formula & symmetry & theory & remark & ΔE_mix vs. P63/mmc PtTe and P63/mmc PtSe [meV/atom] \\
\hline
Pt6TeSe5 & R32, #155 & mBEEF & doubtful: the cell and its end members may not have kept one structure & -0.291 \\
Pt2TeSe & P-6m2 & hybrid DFT (HSE06) & doubtful: it includes the strain energy of another functional's geometry & -0.852 \\